DFT results

Formula, Case, Theory, Remark, Quadrupole coupling C_Q of ¹¹⁵In [MHz], Field-gradient asymmetry η
amorphous-phase InGaZnO4, "In atom (with a share of the trapped electrons; neighbours O at 2.10, 2.18 and 2.20 Å; nearest metal Zn at 2.66 Å; 2.08 Å from the defect) at an O vacancy (charge 0; the missing O was bonded to 2 Ga and 1 Zn; nearest metals In at 2.1 Å, Zn at 2.1 Å, Ga at 2.2 Å, Ga at 2.9 Å and In at 3.2 Å)", HSE06 on r2SCAN geometries, "such values missed their lab check, which had only other elements; a learned potential made the glass", -302, 0.52